BaPbBO3Br (space group P3) by DFT-LDA → ΔE$_f$ -2.40 eV per atom
Sr2Zn3Ge (space group Pmm2) by HSE06 hybrid DFT → ΔE$_f$ -0.35 eV per atom
HfPdSi (space group P-6m2) by r2SCAN meta-GGA → ΔE$_f$ -0.83 eV per atom
TiNbC (space group R-3m) by r2SCAN meta-GGA → ΔE$_f$ -0.67 eV per atom
lithium borocarbide (space group P-6m2) by mBEEF → ΔE$_f$ -0.48 eV per atom
MgPt$_2$In (space group I4/mmm) by optB88-vdW → ΔE$_f$ -0.69 eV per atom
CaMg$_2$Hg$_2$ (space group I4/mmm) by r2SCAN meta-GGA → ΔE$_f$ -0.36 eV per atom
BaPt2Zn3 (space group P6/mmm) by r2SCAN+D3(BJ) → ΔE$_f$ -0.58 eV per atom